Calculated properties

| Formula | Space group | System | Method | Result |
|---|---|---|---|---|
| V5Ge | No. 65 | (100)-oriented surface, slab thickness = 6.2 Å | r2SCAN+D3(BJ)-ATM+SOC | surface energy per unit area 2.88 J/m^2 |
| Ni2CuAl3 | P21/m | - | HISS | DOS within ~0.4 eV of E_F 0.203 states/eV per atom |
| Zr2Hf4C3O2 | No. 5 | - | MACE-MPA-0 (machine-learned potential) | polycrystalline transverse sound velocity 3.084 km s⁻¹; elastic Debye temperature θ_D 430.4 K |
| Rb3CrH6 | Fm-3m | - | HLE17 | average electron effective mass 0.84 m₀ |
| LiSO3F | No. 12 | Ni substitutional on Li (Ni_{Li}), site fraction 1/8 | DFT (PBEsol) | net spin magnetic moment per cell 1 μ_B; largest on-site spin moment 0.951 μ_B |
| CoFeMn3Ge3 | No. 182 | - | DFT (PBEsol) | crystal density 8.226 g/cm3; mean distance to the closest neighbouring atom 2.406 angstrom; unit-cell parameter a 6.943 angstrom; c lattice constant 4.811 angstrom; average distance between Fe and its 8 nearest neighbours 2.433 angstrom; average distance between Co and its 8 nearest neighbours 2.433 angstrom |
| Pd3Se2 | No. 63 | (100)-oriented surface, slab thickness = 7.1 Å | DFT (r2SCAN) | work function Φ 5.02 eV |
| Ta2Mo5C3N4 | P-6m2 | P substituting for C (next to 3 Mo and 3 Ta), 8.33% P | DFT (PBEsol) | DOS within ~0.4 eV of E_F 0.405 states/eV per atom |